DFT results

DFT-r2SCAN predicts that S₂₂Tm₁₅ (C2/m, No. 12) has a Fermi-level density of states of 0.062 per eV per atom.
DFT-r2SCAN predicts that PbPd₂Sr₂ (C2/c, No. 15) has a Fermi-level density of states of 0.63 per eV per atom.
DFT-r2SCAN predicts that Ag3In4 (P-3) has a Fermi-level density of states of 0.30 per eV per atom.
r²SCAN+rVV10 predicts that PuTe (Fm-3m) has a Fermi-level density of states of 1.08 per eV per atom.
DFT-r2SCAN gives As₂Pd₄Zr (P4₂/mnm, No. 136) a Fermi-level density of states of 0.76 per eV per atom.
DFT-r2SCAN gives DyMn₁₂ (I4̄m2, No. 119) a Fermi-level density of states of 0.36 per eV per atom.
DFT-r2SCAN gives CeRuSi₃ (I4mm, No. 107) a Fermi-level density of states of 0.75 per eV per atom.
DFT-r2SCAN predicts that Cu₅In₂S₇ (C2, No. 5) has a Fermi-level density of states of 0.58 per eV per atom.